Simulation summary

| compound | space group | system | theory | remark | result |
|---|---|---|---|---|---|
| Cs1 H2 K1 S2 | Pm | (100)-plane biaxial strain: +1% | optB88-vdW | - | strain energy Es 0.487 meV/atom; direction-averaged in-plane stress σip (positive for tension) 0.265 GPa |
| MgBiAsO4 | Cm | - | DFT-PBEsol | doubtful: the cell and its end members may not have kept one structure | enthalpy of mixing ΔH_mix from the C2/m end members MgBi2O4 and MgAs2O4 23.62 meV/atom |